## C14H12CuN4O4 (C2/c)
r2SCAN+rVV10 results
formation energy: -0.25 eV/atom